First-principles data

SnHgS2 (P3m1) (under uniaxial strain of +1.5% in the [11-20] direction, other dimensions fixed) was studied in B3LYP, where its calculated smallest direct gap equals 1.838 eV.